Calculations on the (112̄0) facet of Si₂CGe in R3m, no. 160 (5.2 Å slab) with GGA-PBE yield a surface energy of 0.63 J/m2. With GGA-PBEsol, we obtain for ThCr2Si2-type BaRu₂As₂ a density of states within about 0.4 eV of the Fermi level of 0.400 states/eV per atom. Calculations on ordered ZnSe₀.₅Te₀.₅ in P3m1, no. 156 with GGA-PBE yield a lattice constant a of 4.208 Å and a lattice constant c of 6.912 Å. With GGA-PBEsol, we obtain for the (010) surface of Si4CGe3 in Cm (3.7 Å film) a theoretical smallest direct gap of 0.895 eV.